First-principles data

[PBEsol] scandium aluminum phosphide Sc2AlP3 (P-6m2), under 5 GPa: dilatation ΔV/V = -4.454 %
[r2SCAN] TiGeSi2O8 (P3m1), under 15 GPa: dilatation ΔV/V = -9.417 %
[PBE] HfZr2O6 (P-3m1), at 2 GPa: dilatation ΔV/V = -0.821 %
[PBE] cobalt nickel silicide Co3NiSi8 (R-3m), under 20 GPa: dilatation ΔV/V = -8.844 %
[PBE] gallium aluminum phosphide GaAlP2 (P3m1), under 0.5 GPa: dilatation ΔV/V = -0.614 %
[r2SCAN] In3Ga2P2As3 (R3m), under 3 GPa: dilatation ΔV/V = -4.038 %
[PBE] barium tin titanium oxide Ba3SnTi2O9 (P4/mmm), under 8 GPa: dilatation ΔV/V = -4.572 %
[PBEsol] Au6GaAlF12 (R-3m), at 20 GPa: dilatation ΔV/V = -14.72 %
[PBE+D3(BJ)] As2AlB3N6 (P3m1), under 4 GPa: dilatation ΔV/V = -7.694 %
[PBE] TaP (tantalum phosphide) (P6_3/mmc), under 5 GPa: dilatation ΔV/V = -2.396 %
[PBE+D3(BJ)] SiGeN2F2 (Cmmm), under 1.5 GPa: dilatation ΔV/V = -1.891 %
[r2SCAN] Cd4SnS3Te2 (I4mm), under 0.5 GPa: dilatation ΔV/V = -0.972 %
[PBE] lanthanum tantalum telluride LaTaTe (P4/nmm), under 8 GPa: dilatation ΔV/V = -11.35 %
[PBEsol] Ti3Co3GeSi2 (P-62m), under 12 GPa: dilatation ΔV/V = -5.309 %
[PBE] zirconium titanium nitride ZrTi6N7 (R-3m), under 10 GPa: dilatation ΔV/V = -3.400 %
[PBEsol] copper indium gallium oxide Cu2InGaO4 (P-3m1), under 12 GPa: dilatation ΔV/V = -7.334 %